Calculated properties

## CHCHCHCH/Ru(0001) adsorption system
optB88-vdW//rev-vdW-DF2 results
remark: the same calculation in rev-vdW-DF2 missed its lab check
reaction energy of formation from gaseous CH4 and gaseous H2: 2.99 eV

## ZrO2:Sc (6.25 cat%) in the monoclinic P21/c phase with compensating V_O on 1.56% of sites, ε_xx = ε_yy = -3% referred to the polar phase's (001) plane, this phase's own lowest-energy orientation, one SQS realization, Zr30Sc2O63
DFT-LDA results
remark: not checked against measurements
ΔE vs. polar Pca21 film: -24.3 meV per formula unit

## gaseous (SiMeCl2)2, name: 1,1,2,2-tetrachloro-1,2-dimethyldisilane
ωB97M-V//ωB97X-D3(BJ) results
remark: not checked against measurements
vertical detachment energy (VDE) of the anion: 1.95 eV

## Nb5Si3B (P63/mcm), r2SCAN structure
hybrid DFT (HSE06) results
resistivity–mean free path product for transport along a, constant-λ approximation: 18.0 ×10⁻¹⁶ Ω m²
(ρ₀λ)_c, constant mean free path: 14.6 ×10⁻¹⁶ Ω m²
constant-mean-free-path ρλ (harmonic mean over the three principal axes): 16.7 ×10⁻¹⁶ Ω m²

## dissociation of adsorbed MoBr4 into adsorbed MoBr3 and Br on Br-precovered Mo(110) (5.3 Br atoms per nm²), surface cell area 1.12 nm²
RPBE//rev-vdW-DF2 results
remark: this method puts whole depositions too far uphill; it may split as it lands; the layer rearranges into a higher form than its reference, and a lower one may exist
ΔE_rxn (species adsorbed separately): -1.00 eV

## amorphous SiO2 with 4.1×10¹⁴ OH/cm², full inhibitor layer of phenylphosphonic acid (bound by PhPO3H2 + OH* → PC6H6O3* + H2O), lateral cell area 1.45 nm², 3.4 molecules per square nanometre
r²SCAN+rVV10 results
remark: one patch of a glass that a learned potential made; the slab has a lower form
widest pinhole diameter upon removal of the most weakly adsorbed molecule: 2.3 Å
fraction of surface area covered by the molecules' vdW spheres: 0.96
diameter of the largest opening between the molecules: 1.3 Å
mean height of the topmost atoms of the molecules above the surface: 4.3 Å

## polar orthorhombic Hf0.5Zr0.5O2 (space group Pca2_1) with 6.25% of the cations replaced by Al and 6.25% by Ta, σ = 0, single SQS configuration, Hf14Zr14Al2Ta2O64
HSE06 on r²SCAN+rVV10 geometries results
remark: not checked against measurements
calculated VBM–CBM gap (counting any defect levels): 5.36 eV

## amorphous ternary oxide containing indium and gallium in a mole ratio of 3 to 1, O atom (bonded to 3 In at 2.05 to 2.18 Å), melt-quench model no. 1, without defects
HSE06 on r²SCAN geometries results
remark: such values missed their lab check; a learned potential made the glass
¹⁷O QCC (C_Q): 6.27 MHz

## zinc-blende SiGe, Fe at an interstitial site, an ordered alloy, charge 0, spin 1, about Td symmetry, nucleus: Si with 4 Ge at 2.39 to 2.40 Å, 4.61 Å from the atom with the most spin, mean of 12 alike
DD-PBE0 on HSE06 geometries results
remark: the isotropic part lacks core polarization
²⁹Si isotropic hf coupling (A_xx + A_yy + A_zz)/3: -3.46 MHz
anisotropic part b of the silicon-29 hyperfine interaction (where A∥ = a + 2b): -0.50 MHz

## bare monoclinic ZrO2(-111), N atom (in C6H18N3Zr; bonded to 2 C and Zr, and to Zr of the surface; N-C 1.46 to 1.47 Å, N-Zr 2.22 Å, N-surface Zr 2.37 Å) of reacted Zr(NMe2)4 (split into C6H18N3Zr (on O and Zr) and C2H6N (on Zr)), coverage 0.75 per nm²
r²SCAN on r²SCAN+rVV10 geometries results
remark: other products may be lower
ground-state Bader charge of N: -1.34 e
final-state partial charge on N from Bader analysis, including the charge of the core hole: -1.23 e
core-hole-induced increase in the adsorbate's Bader electron count (overestimates CT): 0.25

## surface-hydroxylated m-HfO2(-111) (2.3 OH_t and 2.3 OH_br per nm²), surface O atom (bonded to 3 Hf, and to Hf of the adsorbate; 1.0 Å below the adsorbate-free surface's top heavy atom) beside the adsorbed product of the step O-H* + O-Hf(OMe)3* → (O)2Hf(OMe)2* + MeOH (earlier: Hf(OMe)4 monomer binds at O-H and loses OMe as MeOH), adsorbed at a surface density of 0.76 × 10¹⁴ per cm²
PBEsol ΔSCF on r²SCAN+rVV10 geometries results
remark: its lab check passed, but had no case like this; the product may have lower forms
O 1s XPS binding energy referred to the vacuum level of the surface before adsorption and calibrated to a single measured peak: 535.53 eV
O 1s chemical shift referenced to the substrate's own O 1s line: 0.18 eV

## Ta(CH3NCH2)(N(CH3)2)4 adsorbed on Si-terminated TaSi2(10-12)
r²SCAN+rVV10//rev-vdW-DF2 results
remark: the same calculation in rev-vdW-DF2 missed its lab check
E_form using solid Ta and CH4, NH3 and H2 gases as references: 8.31 eV

## 4H-silicon carbide, vacancy–vacancy complex (Vac_C–Vac_C), 4H polytype, charge -2, on the C site with 4 Si at 1.89 Å, atom: Si with 2 C at 2.15 to 2.25 Å and 3 Si at 2.33 to 2.42 Å, 1.0 Å from the defect
DFT (r2SCAN) results
remark: the vacancy's electrons may be shared out unevenly
ground-state Bader charge of Si: 1.09 e
Δq_Bader(Si) relative to the pristine bulk: -1.64 e

## gaseous Mo(OH)⁻, quintet, anion of: hydroxomolybdenum
r²SCAN-D4//ωB97X-D3(BJ) results
E_el(septet) − E_el(quintet): 0.08 eV

## HNMe2 adsorbed on bare Si(100), with buckled dimers (p(2×2)), adsorbed without dissociation, 0.85/nm²
r²SCAN+rVV10 results
net Bader charge of the adsorbate: -0.03 e
adsorption-induced vacuum level shift: -1.03 eV

## clean strained-Si (001) surface (2×1, −3.0% in-plane strain), reaction As (adatom) + Si (top layer) → As (top layer) + Si (adatom) (an adatom's exchange into the top layer), 2.22 nm² surface cell
r²SCAN+rVV10 results
remark: a bare dimer is flat rather than buckled in some state
ZPE correction to the barrier: -0.02 eV
zero-point vibrational contribution to the energy of reaction: -0.01 eV

## excess Zn atom in non-crystalline Al3O3N, charge state +1, averaged over the lowest-energy site in each cell
DFT (r2SCAN) results
remark: this method missed its lab check; a learned potential made the glass
d_min(Zn–X), X = any neighbouring atom: 2.02 Å

## amorphous indium gallium zinc oxide with an atomic ratio of In:Ga:Zn = 3:1:1, O atom (bonded to 2 In and 1 Ga; 3.51 Å from the defect) at an O vacancy holding one H (charge +1; as H on metal; the missing O was bonded to 3 In; nearest metals In at 2.1 Å, In at 2.1 Å, In at 2.1 Å, Ga at 3.5 Å and In at 3.8 Å)
DFT (r2SCAN) results
remark: such values missed their lab check; a learned potential made the glass
¹⁷O QCC (C_Q): 4.28 MHz
electric field gradient asymmetry parameter: 0.70

## amorphous indium gallium zinc oxide with an atomic ratio of In:Ga:Zn = 2:1:2, O atom (bonded to 2 In and 2 Zn; 2.77 Å from the defect) at interstitial H (charge -1; as a hydroxyl; nearest metals Zn at 2.4 Å, Zn at 2.4 Å, Zn at 2.6 Å, In at 2.9 Å and In at 3.0 Å)
LAK on r²SCAN geometries results
remark: such values missed their lab check; a learned potential made the glass; it may ionize in a larger cell; metals trap two of the electrons, and in HSE06 such forms are almost never as stable as charge +1; includes a lasting rearrangement of the glass
¹⁷O QCC (C_Q): 2.21 MHz

## osmium (No. 194), slip by 1/3[1-100] on the (0001) plane, 2% in-plane biaxial tension (strain)
PBEsol on r²SCAN geometries results
remark: not checked against measurements
γ_us (normal relaxation only): 1393 mJ/m²
GSFE at full slip (normal relaxation only): 876 mJ/m²

## combined attack of HF and H3O⁺ on a GeF3-OGe(OH)3 cluster representing GeO2 with Ge–O bond rupture in aqueous medium, associative route in 1 M pre-associated etchant with 3 extra explicit solvent waters
ωB97M-V/C-PCM//B3LYP-D4 results
remark: this method missed its lab check
free energy of the pre-reaction complex with respect to the isolated reactants at 25 °C: 56.7 kJ/mol
ΔG of the first intermediate (adduct) vs. separated reactants at 25 °C: 13.5 kJ/mol
ΔG‡ of TS2 (Ge–F bond making with H transfer, 25 °C) measured from the separated reactants: 42.1 kJ/mol
Gibbs free energy of the second intermediate (adduct) relative to the separated reactants at 25 °C: -25.8 kJ/mol
Gibbs energy ΔG at 25 °C of the third intermediate (an adduct) referenced to infinitely separated reactants: -12.8 kJ/mol
Gibbs energy ΔG of the fourth TS (germanium–oxygen bond cleavage and hydrogen transfer) relative to the separate reactants at 25 °C: 20.7 kJ/mol

## the gas-phase protolysis CuCl + CH3OH → Cu(CH3O) + HCl
collision-limit rate theory on ωB97M-V//ωB97X-D3(BJ) results
remark: this method missed its lab check on rates; no saddle was found, and the real rate may be far lower; the pair may be trapped as a complex
upper-bound log₁₀[k_∞(100 °C)/(cm³ molec⁻¹ s⁻¹)]: -27.8
upper-bound log₁₀[k_∞(200 °C)/(cm³ molec⁻¹ s⁻¹)]: -23.9
upper-bound log₁₀[k_∞(300 °C)/(cm³ molec⁻¹ s⁻¹)]: -21.3
upper-bound log₁₀[k_∞(400 °C)/(cm³ molec⁻¹ s⁻¹)]: -19.5

## an isolated pair of neutral Ge and Pb atoms, lowest electronic state found, relative to the separate atoms
scalar-relativistic LDA results
remark: not checked against measurements
V(r = 0.8 Å): 573.2 eV
V(r = 0.9 Å): 350.1 eV
V(r = 1 Å): 214.8 eV

## nickel monoaluminide (No. 221), unsupported nanowire of diameter 0.46 nm with its axis along [100], made, wire stoichiometry Al2Ni2, 4 atoms in the 1D unit cell, temperature 300 K, axial current flow
RPBE on rescaled r²SCAN geometries results
remark: not checked against measurements; the relaxation wasn't fully converged; its moments gain little, and may vanish with more k-points
G_ball: 3.97 G₀
Sharvin conductance per unit area: 1.81 ×10¹⁵ S/m²
per-area ballistic conductance ratio (G/A)/(G/A)_bulk: 1.87
electrical conductivity normalized to the bulk value for the same constant relaxation time: 1.34
majority-spin ballistic conductance fraction G_maj/(G_maj + G_min): 60 %